Computed values

- beta-Si3N4 (P63/m), Ta on Si's site, charge 0, spin 1/2, about Cs symmetry, nucleus: Si with 4 N at 1.69 to 1.74 Å, 3.04 Å from the atom with the most spin, mean of 2 alike: r2SCAN on HSE06 geometries (remark: the isotropic part lacks core polarization) ²⁹Si Fermi contact term -51.4 MHz, anisotropic part b of the silicon-29 hyperfine interaction (where A∥ = a + 2b) -2.96 MHz
- diamond cubic silicon (Fd-3m), (Ge$_\text{Si}$–Si$_\text{i}$) defect complex, charge -1, spin 1/2, about Cs symmetry, nucleus: Si with 4 Si at 2.35 to 2.36 Å, 4.33 Å from the atom with the most spin, mean of 2 alike: HSE06 (remark: probably depends on the cell's size; sensitive to the k-mesh; the isotropic part lacks core polarization) ²⁹Si Fermi contact term -88.8 MHz, anisotropic part b of the silicon-29 hyperfine interaction (where A∥ = a + 2b) -1.98 MHz
- 4H-silicon carbide, (B$_\text{C}$–F$_\text{i}$) defect complex, 4H polytype, charge +1, spin 1/2, on the quasi-cubic site of C, about Cs symmetry, nucleus: Si with 3 C at 1.84 to 1.87 Å and 1 B at 2.08 Å, 2.08 Å from the atom with the most spin: r2SCAN on HSE06 geometries (remark: the isotropic part lacks core polarization) ²⁹Si Fermi contact term -41.1 MHz, anisotropic part b of the silicon-29 hyperfine interaction (where A∥ = a + 2b) -27.2 MHz
- alpha-quartz SiO2 (P3221), Sn on Si's site next to a vacancy of O, charge +1, spin 1/2, about C1 symmetry, nucleus: Si with 4 O at 1.60 to 1.62 Å, 3.29 Å from the atom with the most spin: r2SCAN on HSE06 geometries (remark: this charge is never the stable one; the isotropic part lacks core polarization) ²⁹Si Fermi contact term -16.9 MHz, anisotropic part b of the silicon-29 hyperfine interaction (where A∥ = a + 2b) -1.84 MHz